* Ba2MgZn4Al3 (No. 115): r2SCAN states at the Fermi level per eV per atom of its element (Ba 5d) 0.75, states at the Fermi level per eV per atom of its element (Zn 3d) 0.011, states at the Fermi level per eV per atom of its element (Al 3p) 0.60
* BaBi2Sb (P4/mmm): r²SCAN+rVV10 states at the Fermi level per eV per atom of its element (Ba 5d) 0.25, states at the Fermi level per eV per atom of its element (Bi 6s) 0.032, states at the Fermi level per eV per atom of its element (Bi 6p) 0.53, states at the Fermi level per eV per atom of its element (Sb 5s) 0.045, states at the Fermi level per eV per atom of its element (Sb 5p) 0.52
* YVSn (No. 129): r2SCAN states at the Fermi level per eV per atom of its element (Y 4d) 0.92, states at the Fermi level per eV per atom of its element (V 3d) 1.53, states at the Fermi level per eV per atom of its element (Sn 5s) 0.009, states at the Fermi level per eV per atom of its element (Sn 5p) 0.17
* Zr2PdGa8 (No. 123): r2SCAN states at the Fermi level per eV per atom of its element (Zr 4d) 0.44, states at the Fermi level per eV per atom of its element (Pd 4d) 0.11, states at the Fermi level per eV per atom of its element (Ga 4s) 0.067, states at the Fermi level per eV per atom of its element (Ga 4p) 0.16
* Y3InP (No. 62): r²SCAN+rVV10 states at the Fermi level per eV per atom of its element (Y 4d) 0.78, states at the Fermi level per eV per atom of its element (In 5s) 0.009, states at the Fermi level per eV per atom of its element (In 5p) 0.25, states at the Fermi level per eV per atom of its element (P 3p) 0.050
* HfNbRu2 (No. 123): r2SCAN states at the Fermi level per eV per atom of its element (Hf 5d) 0.31, states at the Fermi level per eV per atom of its element (Nb 4d) 1.20, states at the Fermi level per eV per atom of its element (Ru 4d) 0.80
* Ni2FeGe (P4/mmm): r2SCAN states at the Fermi level per eV per atom of its element (Ni 3d) 0.40, states at the Fermi level per eV per atom of its element (Fe 3d) 0.42, states at the Fermi level per eV per atom of its element (Ge 4s) 0.009, states at the Fermi level per eV per atom of its element (Ge 4p) 0.10
* LuPd2Sn (Fm-3m): r2SCAN states at the Fermi level per eV per atom of its element (Lu 5d) 0.46, states at the Fermi level per eV per atom of its element (Lu 4f) 0.001, states at the Fermi level per eV per atom of its element (Pd 4d) 0.24, states at the Fermi level per eV per atom of its element (Sn 5s) 0.032, states at the Fermi level per eV per atom of its element (Sn 5p) 0.49